* MgCa3N [Pm-3m, cubic]: a learned potential, on a structure that the potential relaxed and DFT didn't equilibrium volume V_0 from ML force field relaxation only (no DFT relaxation) 24.94 Å³ per atom, energy of formation ΔE_f from a machine-learned interatomic potential at the geometry optimized with that potential rather than DFT -0.442 eV/atom, energy relative to competing phases from a machine-learning potential, on a geometry optimized with the potential but not with DFT 61 meV/atom
* PtLi2H3 [Immm, orthorhombic]: a learned potential, on a structure that the potential relaxed and DFT didn't equilibrium volume V_0 from ML force field relaxation only (no DFT relaxation) 8.91 Å³ per atom, energy of formation ΔE_f from a machine-learned interatomic potential at the geometry optimized with that potential rather than DFT -0.410 eV/atom, energy relative to competing phases from a machine-learning potential, on a geometry optimized with the potential but not with DFT 28 meV/atom
* Na4Mg4Bi3Sb [Pmc21]: a learned potential, on a structure that the potential relaxed and DFT didn't equilibrium volume V_0 from ML force field relaxation only (no DFT relaxation) 26.83 Å³ per atom, energy of formation ΔE_f from a machine-learned interatomic potential at the geometry optimized with that potential rather than DFT -0.500 eV/atom, energy relative to competing phases from a machine-learning potential, on a geometry optimized with the potential but not with DFT 37 meV/atom
* GaZrSc [P6_3/mmc, hexagonal]: a learned potential, on a structure that the potential relaxed and DFT didn't equilibrium volume V_0 from ML force field relaxation only (no DFT relaxation) 19.90 Å³ per atom, energy of formation ΔE_f from a machine-learned interatomic potential at the geometry optimized with that potential rather than DFT -0.424 eV/atom, energy relative to competing phases from a machine-learning potential, on a geometry optimized with the potential but not with DFT 82 meV/atom